Calculated properties

Crystal, Symmetry, Theory, Remark, Energy of formation [eV per atom]
hexagonal NaBeAs, P-6m2, RPA@r2SCAN, -, -0.53
monoclinic Ga4N3P, Pm, LAK, doubtful: it includes the strain energy of another functional's geometry, -0.45
monoclinic Y2SSe2, C2/m, DFT-PBEsol, -, -1.98
orthorhombic Pd3Zn2Al, Cmmm, DFT-r2SCAN, -, -0.70
Ba2MgS2I2, I4/mmm, DFT-PBEsol, -, -1.94
hexagonal Zr4In3, P6/mmm, optB88-vdW, -, -0.26
monoclinic PtS2Cl2, C2/m, PET-MAD-S 1.6+D3(BJ) (machine-learned potential), -, -0.56
tetragonal TaNbIr4Al6, I4/mmm, DFT-PBEsol, -, -0.71
CsGaTe2, C2/c, MACE-MPA-0 (machine-learned potential), -, -0.76
orthorhombic ScTaB4, Immm, r2SCAN+SOC, -, -0.95
tetragonal LaPdBi2, P4/nmm, N12, -, -0.79
MgGa2Se4, Cmcm, SevenNet-0 (machine-learned potential), -, -0.57